Simulation summary

Formula, Case, Functional, Remark, Result
a-In–Ga–Zn–O with cation ratio In:Ga:Zn = 1:2:1, "In atom (bonded to 6 O; 3.28 Å from the defect) at an O vacancy with one H 3.9 Å away (charge -1; as H on metal; the missing O was bonded to 1 In, 2 Ga and 1 Zn; the metals nearest to the vacant site are Ga at 1.8 Å, In at 2.0 Å, In at 2.2 Å, Zn at 2.5 Å and In at 3.2 Å)", DFT-r2SCAN, "such values missed their lab check, which had only other elements; a learned potential made the glass; the structure isn't a minimum in HSE06; metals trap two of the electrons, and in HSE06 such forms are almost never as stable as charge +1", ¹¹⁵In quadrupole coupling C_Q (eQV_zz/h) -275 MHz; quadrupolar asymmetry parameter ηQ 0.45
amorphous In-Zn oxide (In:Zn = 2:1), "In atom (bonded to 6 O at 2.10 to 2.30 Å) (the higher in coupling of 2 such), defect-free, quenched sample 3", DFT-r2SCAN, "such values missed their lab check, which had only other elements; a learned potential made the glass", ¹¹⁵In quadrupole coupling C_Q (eQV_zz/h) 164 MHz; quadrupolar asymmetry parameter ηQ 0.66
amorphous In-Ga mixed oxide with a molar In-to-Ga ratio of 2:1, "In atom (bonded to 5 O at 2.01 to 2.63 Å), defect-free, quenched sample 8", HSE06 on r2SCAN geometries, "such values missed their lab check, which had only other elements; a learned potential made the glass", ¹¹⁵In quadrupole coupling C_Q (eQV_zz/h) -359 MHz
amorphous In-Ga-Zn oxide (In:Ga:Zn = 4:1:1), "In atom (bonded to 5 O; 2.65 Å from the defect) at an O vacancy (charge 0; the missing O was bonded to 4 In; nearest metals In at 2.0 Å, In at 2.1 Å, In at 2.5 Å, In at 2.7 Å and Ga at 3.4 Å)", LAK on r2SCAN geometries, "such values missed their lab check, which had only other elements; a learned potential made the glass", ¹¹⁵In quadrupole coupling C_Q (eQV_zz/h) -200 MHz
a-In–Ga–Zn–O with cation ratio In:Ga:Zn = 5:1:3, "In atom (bonded to 6 O at 2.07 to 2.29 Å), defect-free, quenched sample 5", DFT-r2SCAN, "such values missed their lab check, which had only other elements; a learned potential made the glass", ¹¹⁵In quadrupole coupling C_Q (eQV_zz/h) -225 MHz; quadrupolar asymmetry parameter ηQ 0.21
a-In–Ga–Zn–O with cation ratio In:Ga:Zn = 3:1:1, "In atom (bonded to 4 O; to 5 O without the defect; 3.07 Å from the defect) at an O vacancy (charge +2; the missing O was bonded to 4 In; nearest metals In at 2.2 Å, In at 2.5 Å, In at 2.6 Å, In at 2.7 Å and In at 3.1 Å)", LAK on r2SCAN geometries, "such values missed their lab check, which had only other elements; a learned potential made the glass", ¹¹⁵In quadrupole coupling C_Q (eQV_zz/h) -87 MHz
amorphous In-Ga mixed oxide with a molar In-to-Ga ratio of 1:5, "In atom (bonded to 6 O at 2.10 to 2.36 Å), defect-free, quenched sample 5", DFT-r2SCAN, "such values missed their lab check, which had only other elements; a learned potential made the glass", ¹¹⁵In quadrupole coupling C_Q (eQV_zz/h) 185 MHz; quadrupolar asymmetry parameter ηQ 0.46
amorphous In-Ga oxide (In:Ga = 3:1), "In atom (bonded to 6 O at 2.07 to 2.35 Å), defect-free, quenched sample 5", DFT-r2SCAN, "such values missed their lab check, which had only other elements; a learned potential made the glass", ¹¹⁵In quadrupole coupling C_Q (eQV_zz/h) -207 MHz; quadrupolar asymmetry parameter ηQ 0.89